Simulation summary

Ba-Pd-Ga-Sn compound Ba$_{2}$Pd$_{3}$GaSn$_{4}$ [P$\bar{4}$m2, no. 115] / DFT-r2SCAN / volume 25 Å³/atom